First-principles data

Within r2SCAN+rVV10, the thallium bismuth fluoride Tl4BiF7 (#12) is found to have a me* (2° from [100]) of 0.39 m₀, an effective mass of electrons at an angle of 2° to the normal of the ab plane of 0.78 m₀ and an electron m* (∥ b) of 0.92 m₀. Within r2SCAN, Ag2PtO4 (C2/m) is found to have a ⟨q_Bader⟩(Ag) of 0.80 e, a ⟨q_Bader⟩(Pt) of 1.83 e and a ⟨q_Bader⟩(O) of -0.86 e. Y4CoPt intermetallic (#15) was studied in r2SCAN, where its theoretical E_gap equals 0.0 eV. Ac2PH2I (#164) was studied in r2SCAN, where its theoretical E_gap equals 1.9 eV. Na2AmCl6 (P42/mnm) was studied in r2SCAN+rVV10, where its conduction-band density-of-states effective mass equals 16 m₀, its CB effective density of states at 300 K equals 1.7e+21 per cm³, its energy separation to the next conduction band of the same spin equals 0.00 eV, its valence-band hole effective mass equals 5.6 m₀, its valence band DOS mass equals 5.0 m₀ and its VB effective density of states at 300 K equals 2.8e+20 per cm³. Within r2SCAN+U shifted to the HSE06 gap, the sodium indium chromium oxide Na3InCr2O6 (#12) is found to have a refractive index at 589 nm normal to the ab plane of 1.84, a n (E ∥ b, λ = 589 nm) of 1.97 and a refractive index at 589 nm for light polarized along a of 1.97. the barium niobium sulfide BaNb3S6 (#193) was studied in r2SCAN, where its perceptual lightness L* equals 65, its color coordinate a* equals -3, its yellowness (b*) equals -3 and its chroma C* equals 4. Within r2SCAN, Ca2MgPd3Al4 intermetallic (#115) is found to have an interband part of Im ε(ω) at a photon energy of 3 eV of 3.6 and an interband part of Im ε(ω) at a photon energy of 5 eV of 4.6. ZnMn3F8 (C222) was studied in r2SCAN+U, where its formation energy from the elements equals -2.8 eV per atom. Nb2FeIn intermetallic (#123) was studied in r2SCAN, where its electric field gradient (EFG) Vzz at niobium nuclei equals 1.52 ×10²¹ V/m², its asymmetry parameter η of the Nb EFG tensor equals 0.48, its size of the Nb NMR quadrupolar coupling CQ equals 11.7 MHz, its position of the highest-frequency peak in the niobium NQR spectrum equals 1.92 MHz, its electric field gradient (EFG) Vzz at iron nuclei equals 1.17 ×10²¹ V/m² and its asymmetry parameter η of the Fe EFG tensor equals 0.57. MgHf6Rh5 (Immm) was studied in r2SCAN, where its interband part of Im ε(ω) at a photon energy of 3 eV equals 11 and its interband part of Im ε(ω) at a photon energy of 5 eV equals 12. C5H5CdIN6O (#14) was studied in r2SCAN+rVV10 shifted to the HSE06 gap, where its n (E ∥ b, λ = 589 nm) equals 1.72, its refractive index at 589 nm for light polarized at 26° to a equals 1.75 and its principal refractive index at 589 nm (axis inclined 49° to c) equals 2.00. C3H6N2O (I41/a) was studied in r2SCAN+rVV10, where its mh (∥ ab) equals 4.6 m₀ and its hole effective mass along [001] equals 7.7 m₀. Ba2Pt4InGa3 intermetallic (#115) was studied in r2SCAN, where its plasma frequency equals 4.55 eV, its r.m.s. Fermi speed equals 6.03 ×10⁵ m/s, its ρ0 × λ equals 14.9 ×10⁻¹⁶ Ω m², its min. plasma freq. equals 3.01 eV, its highest plasma frequency ωp in any direction equals 5.14 eV and its ρλ along the most favorable axis equals 11.5 ×10⁻¹⁶ Ω m². La2Pd5Ga intermetallic (#107) was studied in r2SCAN, where its theoretical E_gap equals 0.0 eV. Within r2SCAN, Ca3IrAg intermetallic (#69) is found to have a plasma frequency of 3.42 eV, a r.m.s. Fermi speed of 5.15 ×10⁵ m/s, a ρ0 × λ of 23.0 ×10⁻¹⁶ Ω m², a min. plasma freq. of 2.95 eV, a highest plasma frequency ωp in any direction of 3.98 eV and a ρλ along the most favorable axis of 17.2 ×10⁻¹⁶ Ω m². Within r2SCAN, the calcium mercury fluoride CaHgF6 (#148) is found to have a Hg magnetic moment of 0.60 μB and a F magnetic moment of 0.23 μB. the strontium platinum aluminum boride Sr2Pt6AlB (#166) was studied in r2SCAN, where its interband part of Im ε(ω) at a photon energy of 0.5 eV equals 28, its interband part of Im ε(ω) at a photon energy of 0.75 eV equals 17, its interband part of Im ε(ω) at a photon energy of 1 eV equals 15, its interband part of Im ε(ω) at a photon energy of 1.25 eV equals 25, its interband part of Im ε(ω) at a photon energy of 1.5 eV equals 28 and its interband part of Im ε(ω) at a photon energy of 2 eV equals 23. the rubidium phosphide Rb3P11 (#60) was studied in r2SCAN+rVV10, where its per-atom electron population of the occupied Rb(4p) states equals 6.0, its normalized first moment of the occupied Rb 4p projected density of states about the VBM equals -10.91 eV, its per-atom electron population of the occupied P(3p) states equals 3.5 and its normalized first moment of the occupied P 3p projected density of states about the VBM equals -3.17 eV. Within r2SCAN + SOC, Sc3MnRh4 intermetallic (#123) is found to have a magnetic anisotropy energy density of -0.49 MJ/m³, a magnetocrystalline energy of -0.39 meV per magnetic atom and a spin magnetization of 0.43 T. Within r2SCAN+rVV10, SrCaNiZn intermetallic (#160) is found to have a bulk modulus of 29 GPa. Sr3Sc2In9 intermetallic (#71) was studied in r2SCAN, where its interband part of Im ε(ω) at a photon energy of 0.5 eV equals 52, its interband part of Im ε(ω) at a photon energy of 0.75 eV equals 25, its interband part of Im ε(ω) at a photon energy of 1 eV equals 25, its interband part of Im ε(ω) at a photon energy of 1.25 eV equals 28, its interband part of Im ε(ω) at a photon energy of 1.5 eV equals 25 and its interband part of Im ε(ω) at a photon energy of 2 eV equals 24. K2SrCd2S4 (C2/m) was studied in r2SCAN+rVV10, where its average Bader volume of K equals 22.5 Å3, its average Bader volume of Sr equals 18.3 Å3, its average Bader volume of Cd equals 19.5 Å3 and its average Bader volume of S equals 34.8 Å3. Within r2SCAN, the calcium palladium phosphide Ca2Pd2P (#71) is found to have an orbital-resolved DOS at EF for Ca 3d (eV⁻¹ per Ca atom) of 0.13, an orbital-resolved DOS at EF for Pd 4d (eV⁻¹ per Pd atom) of 0.13 and an orbital-resolved DOS at EF for P 3p (eV⁻¹ per P atom) of 0.29. Within r2SCAN+rVV10, LiTlIBr (#186) is found to have an average Bader volume of Li of 4.1 Å3, an average Bader volume of Tl of 33.4 Å3, an average Bader volume of I of 55.7 Å3 and an average Bader volume of Br of 43.8 Å3. Within r2SCAN, the cesium rubidium gadolinium fluoride Cs2RbGdF6 (#225) is found to have a CBM effective mass of 0.52 m₀. Within r2SCAN, the strontium bismuth oxide Sr3BiO6 (#148) (remark: metallic, and in good metals electrons carry most of the heat) is found to have a bulk/shear modulus ratio of 3.28, a longitudinal sound velocity of 4.68 km/s, a shear-wave speed cs of 2.18 km/s, a mean sound velocity vm of 2.45 km/s, a ΘD of 281 K and a glass limit of κ_lat of 0.75 W/mK. the calcium gadolinium aluminum oxide CaGdAl3O7 (#4) was studied in HSE06, where its theoretical E_gap equals 5.9 eV. the potassium silver iron chloride K2AgFeCl6 (#14) was studied in r2SCAN+U+rVV10, where its θCW equals -167 K. Within r2SCAN shifted to the HSE06 gap, BaCaO2 (Pnma) is found to have a refractive index at 589 nm for light polarized along a of 1.94, a n (E ∥ b, λ = 589 nm) of 1.96 and a refractive index along the c axis at 589 nm of 1.92. Within r2SCAN, α-MgAgSb is found to have a me* in the ab plane of 0.31 m₀ and an effective mass of electrons along the crystallographic c axis of 1.1 m₀. Pt2InS3 (P-3m1) was studied in r2SCAN, where its density of electronic states at εF equals 0.26 per eV per atom.